DFT results

Formula, System, Functional, Work function [eV], observed
body-centered cubic V(0001) surface, film 10.6 angstroms in thickness, rev-vdW-DF2, 4.1, V (Im-3m): work function = 4.1 eV